crystal & space group & system & method & result \\
\hline
Co2Si-type Ni$_2$Ge & - & - & r2SCAN meta-GGA & colour parameter L* 77; CIELAB a* -2; b* coordinate in CIELAB colour space 7; C* (CIELAB color) 7 \\
K2TlCu2Cl6 & C2/m & - & r²SCAN+U+rVV10 & Cu-projected spin moment magnitude from a calculation with spin-orbit coupling 0.29 μ_B; total spin mag. moment incl. SO coupling 1.00 μB per formula unit \\
tetragonal La$_2$NiIn & P4/mmm & - & r2SCAN meta-GGA & real permittivity ε′ at 633 nm -2.8; dielectric loss factor ε″ at 633 nm wavelength 24 \\
orthorhombic Fr$_2$Pd$_3$S$_4$ & Fmmm & - & r²SCAN+rVV10 & energy above the convex hull 0.0 meV/atom; density 6.15 g/cm^3; SOC-corrected formation energy -0.870 eV atom⁻¹ \\
monoclinic Nb$_2$PdSe$_2$S$_4$ & C2/m & - & r²SCAN+rVV10 & first-neighbor distance r(Pd–S) 2.33 Å; first-neighbor distance r(Nb–S) 2.47 Å; first-neighbor distance r(Nb–Se) 2.64 Å \\
cubic Tm$_3$Ni$_6$Si$_2$ & Im$\bar{3}$m & - & r2SCAN meta-GGA & interstitial electron count per f.u. 0.19 \\
monoclinic Sr$_3$B$_2$Se$_6$ & C2/c & - & r²SCAN+rVV10 shifted to the HSE06 gap & theoretical absorption onset energy minus bandgap 0.81 eV; direct absorption onset at α = 10 μm⁻¹ 3.97 eV; linear absorption coefficient (direct transitions, 589 nm) 0.00 per μm; ideal PCE at 0.5 μm absorber thickness (direct transitions only) 1.9 % \\
VWB2 & Amm2 & - & r2SCAN meta-GGA & electronic density of states at the Fermi level N(E$_F$) 0.42 per eV per atom \\
monoclinic Y$_3$Cu$_2$Ag$_4$ & C2/m & - & r2SCAN meta-GGA & real permittivity ε′ at 633 nm -12; dielectric loss factor ε″ at 633 nm wavelength 10 \\
MnSbS3 & Pnma & - & r²SCAN+rVV10 & first-neighbor distance r(Mn–S) 2.28 Å; first-neighbor distance r(Sb–S) 2.50 Å \\
orthorhombic La$_5$NiGe$_2$ & Pbam & - & r2SCAN meta-GGA & avg. Im ε$_{inter}$ for λ from 800 to 2500 nm 34 \\
MnPd3Ga & C2/c & - & r2SCAN meta-GGA & elastic stiffness C11 243 GPa; elastic stiffness C12 136 GPa; elastic stiffness C13 86.8 GPa; elastic stiffness C22 196 GPa; elastic stiffness C23 129 GPa; elastic stiffness C33 252 GPa \\
monoclinic Li$_6$I$_5$Br & C2/m & - & r²SCAN+rVV10 & theoretical minimum direct band gap 4.88 eV; theoretical E$_g$ (with SOC) 4.55 eV \\
C8H16Cl3N4S2Sb & P-1 & - & HSE06 hybrid DFT & theoretical band gap E$_g$ 3.80 eV \\
tetragonal K$_2$NiPuO$_6$ & I4/mmm & - & r²SCAN+U & energy above the convex hull 76 meV/atom; density 6.13 g/cm^3; SOC-corrected formation energy -2.046 eV atom⁻¹ \\
WRh4Ir2 & C2/m & 193Ir Mössbauer spectrum & r2SCAN meta-GGA & isomer shift at Ir nuclei with respect to a metallic Ir absorber 0.75 mm/s \\
reppiaite (Mn$_5$V$_2$O$_8$(OH)$_4$) & - & - & r²SCAN+U shifted to the HSE06 gap & direct absorption onset at α = 1 μm⁻¹ 2.97 eV; theoretical absorption onset energy minus bandgap 0.01 eV; direct absorption onset at α = 10 μm⁻¹ 3.28 eV; linear absorption coefficient (direct transitions, 589 nm) 0.00 per μm; ideal PCE at 0.5 μm absorber thickness (direct transitions only) 4.9 % \\
tetragonal TiFeAl$_2$ & P4/mmm & - & r2SCAN meta-GGA & total magnetic moment per atom 0.00 μB per atom \\
Sr3ZnO & Pm-3m & - & r²SCAN+rVV10 & interband contribution to ε$_2$ at 0.5 eV 40; interband contribution to ε$_2$ at 0.75 eV 18; interband contribution to ε$_2$ at 1 eV 10; interband contribution to ε$_2$ at 1.25 eV 5.3; interband contribution to ε$_2$ at 1.5 eV 4.9; interband contribution to ε$_2$ at 2 eV 7.1 \\
tetragonal ThP$_2$S$_6$ & P4$_2$/m & - & r²SCAN+rVV10 & m$_e$* in the ab plane 3.1 m_e; m$_e$*[001] 1.6 m_e \\
Nb2Co3Rh3 & Pmmm & - & r2SCAN meta-GGA & bulk modulus B 222 GPa \\
CH4N6 & P21/c & - & r²SCAN+rVV10 shifted to the HSE06 gap & refractive index in the long-wavelength limit 1.70; electronic part of the relative permittivity (ε$_{el}$) 2.89; 589 nm refractive index 1.73; long-wavelength refractive-index anisotropy 0.315; optical birefringence at 589 nm 0.339; Abbe number 39 \\
tetragonal ZrTiBi & I4/mmm & - & r2SCAN meta-GGA & maximum sphere-projected spin moment 0.85 μ_B; energy difference E$_{non}$-AM − E$_{AM}$ between the most stable non-altermagnetic and altermagnetic orders -13 meV per magnetic atom \\
tetragonal Fr$_2$Pb(NO$_3$)$_2$Cl$_2$ & I4$_1$/amd & - & r2SCAN meta-GGA & occupation n_6s per Pb atom 2.0; occupied Pb 6s band center relative to the valence band maximum -5.98 eV; occupation n_6p per Pb atom 0.9; occupied Pb 6p band center relative to the valence band maximum -3.16 eV; occupation n_2p per N atom 1.8; occupied N 2p band center relative to the valence band maximum -8.30 eV \\